| Crystal | Space group | System | Method | Result |
|---|---|---|---|---|
| orthorhombic ZnCu2O4 | Fddd, #70 | cadmium substituting for copper, sublattice concentration 1/8 | DFT-PBE | lattice constant a 7.930 Å; lattice constant b 7.946 Å; lattice constant c 10.53 Å; mean distance from the doped site to its 4 nearest neighbours 2.176 Å; change in volume per atom 1.386 % |
| cubic VRb4S4 | P-43m, #215 | - | DFT-PBE | lattice constant a 6.707 Å |
| Pb3SSe2 | P-3m1 | - | DFT-PBE | lattice constant a 4.343 Å; lattice constant c 10.65 Å; density 7.751 g/cm³; mean distance to the nearest neighbour 3.059 Å; shortest distance between two atoms 3.021 Å |
| tetragonal ordered TiTa0.5Nb0.5Ru2 | P4/mmm, #123 | - | DFT-PBEsol | lattice constant a 4.375 Å; lattice constant c 6.196 Å |